DFT results

When a surface Ru atom (bonded to 9 Ru, and to 2 C of the adsorbate; 0.1 Å above the adsorbate-free surface's top heavy atom; one of 2 alike) beside the adsorbed product of the step Ru(EtCp)2 → Ru(EtCp)* + EtCp* on bare Ru(0001) (coverage 0.99 per nm²) is calculated with r²SCAN ΔSCF on r²SCAN+rVV10 geometries (remark: its lab check passed, but had no case like this; the product may have lower forms), the core-level Ru 3d5/2 binding energy (from the Fermi level, calibrated to one measured line) is 279.67 eV, the core-level Ru 3d5/2 binding-energy shift (relative to the substrate's own line) is -0.32 eV, the initial-state part of the Ru 3d5/2 shift (relative to the substrate's own line) is -0.33 eV and the final-state (screening) part of the Ru 3d5/2 shift (relative to the substrate's own line) is 0.01 eV.